First-principles data

We ran r2SCAN+SOC on anti-ThCr2Si2-type BiEr₂O₂ (P = 2.5 GPa) and found that its D(E) averaged from about 0.2 eV below to about 0.2 eV above E_F is 0.857 states/eV per atom, its largest local spin magnetic moment μ_spin is 2.723 Bohr magnetons and its maximum absolute local orbital moment is 2.664 Bohr magnetons. When HfSi₂W₂Zr (Amm2) (keeping the HfTiW₂Si₂ lattice) is calculated with DFT (r2SCAN), the D(E) averaged from about 0.2 eV below to about 0.2 eV above E_F is 0.461 states/eV per atom. When diindium monoxide (P3̄m1) is calculated with DFT (r2SCAN), the D(E) averaged from about 0.2 eV below to about 0.2 eV above E_F is 0.184 states/eV per atom, the Fermi velocity averaged over the Fermi surface is 6.832 10⁵ m/s, the elastic stiffness coefficient c11 is 74.60 GPa, the elastic stiffness coefficient c12 is 32.69 GPa, the elastic stiffness coefficient c13 is 7.68 GPa and the elastic stiffness coefficient c33 is 31.60 GPa. We ran r2SCAN+rVV10 on Au2Cu3NiIn2 (Amm2) and found that its D(E) averaged from about 0.2 eV below to about 0.2 eV above E_F is 0.356 states/eV per atom. We ran hybrid DFT (HSE06) on Eu₄MgSr (P4/mmm) and found that its D(E) averaged from about 0.2 eV below to about 0.2 eV above E_F is 0.847 states/eV per atom, its spin polarization ratio near the Fermi energy is 15.62 %, its G_VRH is 9.13 GPa, its Young's modulus (Voigt–Reuss–Hill average) is 22.32 GPa, its elastic stiffness coefficient c11 is 24.45 GPa and its elastic stiffness coefficient c12 is 6.65 GPa. We ran mBEEF on MgNb3Ir2NiIn2 (Amm2) (on the lattice of MgZr3Ir2NiIn2) and found that its D(E) averaged from about 0.2 eV below to about 0.2 eV above E_F is 0.683 states/eV per atom. When V2Au (C2/m) (+1% biaxial strain in the (100) plane, other dimensions held) is calculated with DFT (PBEsol), the D(E) averaged from about 0.2 eV below to about 0.2 eV above E_F is 0.997 states/eV per atom, the E_strained − E_unstrained is 3.612 meV atom⁻¹ and the mean biaxial stress (tension positive) is 3.952 GPa. We ran hybrid DFT (HSE06) on rock-salt scandium monoantimonide and found that its D(E) averaged from about 0.2 eV below to about 0.2 eV above E_F is 0.118 states/eV per atom. We ran DFT-LDA on FeS₃U (Cmcm) and found that its D(E) averaged from about 0.2 eV below to about 0.2 eV above E_F is 1.417 states/eV per atom, its spin polarization ratio near the Fermi energy is 84.14 % and its largest local spin magnetic moment μ_spin is 1.576 Bohr magnetons. We ran DFT (r2SCAN) on InMg (C2/m) and found that its D(E) averaged from about 0.2 eV below to about 0.2 eV above E_F is 0.394 states/eV per atom. We ran r2SCAN+SOC on Nb₇Ru (Im3̄m) (uniaxial strain ε = +1.5% along [001]) and found that its D(E) averaged from about 0.2 eV below to about 0.2 eV above E_F is 1.079 states/eV per atom, its E_strained − E_unstrained is 2.294 meV atom⁻¹ and its σ (uniaxial, tension positive) is 2.963 GPa. When Al₂HgNi₃ (P4/mmm) is calculated with DFT (r2SCAN), the D(E) averaged from about 0.2 eV below to about 0.2 eV above E_F is 0.452 states/eV per atom.